Task: estimate the r2SCAN result for As1 Ga1 In1 N1 (No. 160) (biaxial ε∥ = -1%, (0001) plane) (remark: without LO-TO splitting).
Answer: top optical phonon 574 cm⁻¹

Task: estimate the PBEsol result for Cu3 Ga1 Hf2 (No. 166).
Answer: energy of formation -0.2 eV per atom

Q: What does PBEsol give for Be1 Cd1 Hg1 Te3 (No. 44)?
A: The volume is 30 Å³ per atom.

Task: estimate the r²SCAN+rVV10 result for Cd2 Cl1 I5 Mn1 (No. 8) (uniaxial [100] strain of -3%).
Answer: lowest optical phonon at the zone centre (negative if imaginary) 38.47 cm⁻¹

Task: estimate the r2SCAN result for Cu2 Mg1 Si2 Y1 (No. 164).
Answer: energy of formation -0.5 eV per atom

Task: estimate the vdW-DF2 result for In1 P1 Pd5 (No. 123).
Answer: energy of formation -0.4 eV per atom

Q: What does HLE17 give for Fe2 Pd1 Pt1 (No. 123) ((001)-plane biaxial strain: +2.4%, cell clamped out of plane)?
A: The density of states within about 0.2 eV of the Fermi level is 0.857 states/eV per atom, the mean Fermi velocity is 3.635 10⁵ m/s, the spin polarisation near the Fermi level is -75.99 % and the largest spin moment on one atom is 3.195 μB.

Q: What does r2SCAN give for Li1 Lu3 Na2 S6 (No. 12)?
A: The mean distance from Li to its 6 nearest neighbours is 2.810 Å and the mean distance from Na to its 6 nearest neighbours is 2.843 Å.

Task: estimate the r²SCAN+D3(BJ) result for ordered Mg0.5Cd0.5Te (No. 6).
Answer: mean electronic relative permittivity 5.922 and long-wavelength refractive index (mean over directions) 2.434

Q: What does PBEsol give for Cd4 S4 Sn1 Te1 (No. 160)?
A: The lowest optical phonon at the zone centre (negative if imaginary) is 42.86 cm⁻¹.

Q: What does PET-OMat-S+D3(BJ) (machine-learned potential) give for S2 Se1 Y2 (No. 71)?
A: The energy of formation is -2.1 eV per atom.

Q: What does HISS give for Al3 As2 In4 Sb5 (No. 160) (uniaxial [0001] strain of +2%)?
A: The calculated band gap is 0.4 eV.

Q: What does MACE-MPA-0 (machine-learned potential) give for Ba2 Hf1 O6 Pt1 (No. 225)?
A: The shear modulus (Hill average) is 84.26 GPa, the Young's modulus (Hill average) is 215.9 GPa, the highest zone-centre vibration of the computed cell is 715.2 cm⁻¹, the Poisson's ratio (Hill average) is 0.281, the longitudinal speed of sound in a polycrystal is 5.626 km/s and the transverse speed of sound in a polycrystal is 3.105 km/s.

Q: What does SG4 give for Cd3In3P3SeS2 (Cm)?
A: The volume is 26 Å³ per atom.

Q: What does PET-MAD-S 1.6 (machine-learned potential) give for Al5 B1 N4 P2 (No. 156)?
A: The shear modulus (Hill average) is 93.68 GPa, the Young's modulus (Hill average) is 234.1 GPa, the elastic constant C11 is 277.8 GPa, the elastic constant C12 is 85.08 GPa, the elastic constant C13 is 84.44 GPa and the elastic constant C33 is 344.8 GPa.

Q: What does GAM give for As1 Cs3 O4 (No. 173)?
A: The mean electron mass is 0.63 electron masses.